First-principles data

Q: What does PW6B95-D3(BJ)//ωB97X-D3(BJ) give for the product complex for the gas-phase ligand-exchange reaction WO2Cl2 + AlI3 → WO2ClI + AlClI2 (singlet) (remark: not checked against measurements)?
A: The enthalpy at 298 K relative to the separated reactants is -121.9 kJ/mol.

Task: estimate the PBE0-D3(BJ)//ωB97X-D3(BJ) (ωB97X-V for some structures) result for the product complex for the gas-phase ligand-exchange reaction WCl5 + AlH3 → WHCl4 + AlH2Cl (doublet) (remark: not checked against measurements; strong spin-orbit coupling is left out).
Answer: enthalpy at 298 K relative to the separated reactants -231.5 kJ/mol